First-principles data

## NaPdMnF6 (P42nm, #102)
PBE+U results
atomic volume: 14 Å3/atom

## GeSiCSn (P3m1)
PET-OMat-S (machine-learned potential) results
atomic volume: 18 Å3/atom